Computed values

Within r2SCAN+U+rVV10, CsVCl3 (cesium vanadium chloride) (space group P6_3/mmc, #194) is found to have a current spin polarization along the optimal direction of 0.0 %, a maximum altermagnetic spin splitting of 0.00 eV, a mean altermagnetic band splitting of 0.000 eV and an energy by which the lowest altermagnetic ordering is favored over its best non-AM competitor of -0.3 meV per magnetic atom.
zinc-blende ZnS was studied in DFT (PBEsol), where its ρ equals 4.21 g/cc. When ZnS (F-43m) is measured, the density is 4.1 g/cm³ (zinc blende, average for mineral).
Within DFT (PBE), Sc2SnTe (scandium tin telluride) (space group R-3m, #166) is found to have a total magnetic moment per atom of 0.00 μB per atom.
LiFe3O6 (lithium iron oxide) (space group R3, #146) was studied in r2SCAN meta-GGA, where its total magnetic moment per atom equals 0.30 μB per atom.
Within r2SCANh, LiYBr2Cl2 (space group I-4, #82) is found to have a theoretical Eg (direct) of 5.16 eV and a ρ of 3.64 g/cc.
Within r2SCAN meta-GGA, Mg4Ni3Zn3 intermetallic (space group P6_3/mmc, #194) is found to have an atomic volume of 15.0 Å³ per atom.
Within r2SCAN+U, beta-MnO2 (space group P42/mnm) is found to have a maximum altermagnetic spin splitting of 0.62 eV, a mean altermagnetic band splitting of 0.087 eV and an energy by which the lowest altermagnetic ordering is favored over its best non-AM competitor of 0.1 meV per magnetic atom.
NaNb2O4 (sodium niobium oxide) (space group Pnnm, #58) was studied in r2SCAN meta-GGA, where its total magnetic moment per atom equals 0.00 μB per atom.
LiSr2FeN2 (lithium strontium iron nitride) (space group P4_2/mnm, #136) (compare: mixture) was studied in LDA against the same mixture, where its ΔE_LDA vs. competing-phase mixture equals 82 meV per atom.
VO(OH) (space group Pc, #7) was studied in r2SCANh, where its enthalpy of formation equals -2.18 eV atom⁻¹.
NaBaSeF (space group P4/nmm, #129) was studied in HSE06 hybrid DFT, where its theoretical Eg (direct) equals 3.77 eV.
LiBiPd2O4 (space group P4/nmm) was studied in r2SCAN meta-GGA, where its elastic shear modulus equals 31 GPa and its modulus of elasticity in tension equals 83 GPa.
KY2CuSe4 (space group Cmcm) was studied in r2SCAN+rVV10, where its ρ equals 4.91 g/cc, its decomposition energy ΔEd (compound minus competing phases) equals -16 meV per atom and its E_coh equals 4.84 eV atom⁻¹.
CoCu2Ga6 intermetallic (space group I4/mmm, #139) was studied in r2SCAN meta-GGA, where its enthalpy of formation equals -0.10 eV atom⁻¹.
Pt2AgSi (platinum silver silicide) (space group Cmcm, #63) was studied in r2SCAN meta-GGA, where its ρ equals 14.04 g/cc, its E_coh equals 5.18 eV atom⁻¹ and its N(EF) equals 0.263 per eV per atom.
Within r2SCAN meta-GGA, LaYCl6 (space group P-3) is found to have a total magnetic moment per atom of 0.00 μB per atom.